Simulation summary

Calculations on randomly distributed C interstitials in Mo (Im-3m) (concentration of 12.0 per 100 host sites) with PBEsol yield a root-mean-square displacement of atoms from their ideal lattice positions of 0.23 angstrom, a largest principal strain against the perfect crystal at equal volume (in any cell, uncertain by up to 2 points) of 1.8 % and an average interstitial–Mo coordination number of 6.